Simulation summary

* β-Si$_3$N$_4$(0001) slab with 6.0 NH$_2$ and 6.0 NH surface sites per nm², reaction N-H* + SiHMe3 → N-SiMe3* + H2 (first ligand exchange), 1.50 nm² supercell: r²SCAN+rVV10 top of the slab's occupied states referenced to vacuum after the step once any gaseous product has left -4.43 eV, vacuum-referenced LUMO level of the slab after the step and desorption of any gaseous product -0.64 eV, reaction-induced change in the cell's outward surface dipole, with any gaseous byproduct removed, relative to the surface before the step -0.15 e Å
* Cl/α-cristobalite SiO$_2$(101) at a coverage of 4.9 nm⁻², etch step (*O)2SiCl2 + HF(g) → (*O)SiCl2F + *OH (HF breaking the Si-O back bond; once the site has reacted with 1 HCl), 1.63 nm² surface cell: r²SCAN+rVV10 slab HOMO energy vs. vacuum before the reaction step -8.29 eV, pre-reaction lowest unoccupied energy level of the slab with respect to vacuum -1.85 eV, Δμ$_z$ per cell (TS − initial surface, z pointing out of the surface) -0.01 e Å
* bare HfO$_2$($\bar{1}$11) (monoclinic), reaction AlMe2Cl → AlMeCl* + Me* (dissociative adsorption), 1.31 nm² supercell: r²SCAN+rVV10 slab HOMO energy vs. vacuum before reaction -6.86 eV, lowest unoccupied energy level of the starting slab with respect to vacuum -2.34 eV
* hydroxylated monoclinic ZrO2(-111), with 4.5 bridging OH per nm², 1.33 nm² cell: r²SCAN+rVV10 highest occupied state of the slab relative to the vacuum level -6.50 eV, CBM of the slab vs. vacuum -2.13 eV
* GaP(110), otherwise clean, reaction AsH3(g) + Cl* → AsH2* + HCl(g) (exchange with a surface group; the molecule's H atom bonds to the surface group's Cl atom, and the rest of the molecule stays on the surface) at a surface Ga atom, with H bonded to a neighboring P, cell area 1.25 nm²: r²SCAN+rVV10 (remark: its k-points omit Γ, so the gap may be too wide) slab HOMO energy vs. vacuum before reaction -6.01 eV, lowest unoccupied energy level of the starting slab with respect to vacuum -4.10 eV, top of the slab's occupied states referenced to vacuum after the step once any gaseous product has left -5.73 eV
* hydroxylated α-Al2O3(0001), with 15.3 bridging OH per nm², reaction O-H* + InMe2(dmp) → O-InMe(dmp)* + CH4 (first ligand exchange; dmp = 3-dimethylaminopropyl), 1.37 nm² cell: r²SCAN+rVV10 slab HOMO energy vs. vacuum before reaction -5.57 eV, lowest unoccupied energy level of the starting slab with respect to vacuum -0.60 eV, top of the slab's occupied states referenced to vacuum after the step once any gaseous product has left -5.38 eV, vacuum-referenced LUMO level of the slab after the step and desorption of any gaseous product -0.78 eV
* (2×1)-reconstructed Si(100) surface with each dimer atom capped by a single Cl, etch step (*Ge)(*Si)SiCl2 + Cl2(g) → (*Ge)SiCl3 + *SiCl (Cl2 breaking the Si-Si back bond; once the site has reacted with 1 Cl2; Ge in place of one of the site's Si neighbours), 1.18 nm² surface cell: r²SCAN+rVV10 (remark: includes the strain of a crowded layer; its k-points omit Γ, so the gap may be too wide) slab HOMO energy vs. vacuum before the reaction step -6.11 eV, pre-reaction lowest unoccupied energy level of the slab with respect to vacuum -4.62 eV, top of the slab's occupied states relative to vacuum at the end of the step, with any evolved gas removed -6.19 eV, vacuum-referenced energy of the slab's lowest unoccupied state after reaction and desorption of any volatile product -4.55 eV
* clean (110) surface of AlAs, reaction H2S(g) → SH* + H* (dissociative adsorption; SH goes to the Al atom and H to the As atom) at two bonded surface atoms (bare Al and bare As), 1.36 nm² supercell: r²SCAN+rVV10 (remark: its k-points omit Γ, so the gap may be too wide) slab HOMO energy vs. vacuum before reaction -5.81 eV, lowest unoccupied energy level of the starting slab with respect to vacuum -3.96 eV
* (2×1)-reconstructed Ge(100) surface with each dimer atom capped by a single F, etch step (*Ge)2GeF2 + H2O(g) → (*Ge)GeF2(OH) + *GeH (H2O breaking the Ge-Ge back bond; once the site has reacted with 1 F2), 1.28 nm² surface cell: r²SCAN+rVV10 (remark: its k-points omit Γ, so the gap may be too wide) slab HOMO energy vs. vacuum before the reaction step -7.32 eV, pre-reaction lowest unoccupied energy level of the slab with respect to vacuum -5.97 eV